DFT results

GGA-PBEsol gives ordered Mg₀.₇₅Zn₀.₂₅Se₀.₅Te₀.₅ (space group Amm2) a lowest q = 0 optical phonon frequency ν_opt (minus sign if imaginary) of 38.06 cm-1, a mean high-frequency relative permittivity of 5.966 and a n_avg (long-wavelength limit, mean over directions) of 2.443.
HSE06+D3(BJ) predicts that the titanium fluoride TiF (space group R3̄m) ((0001) plane strained biaxially by -1%) has a calculated bandgap energy of 0.00 eV.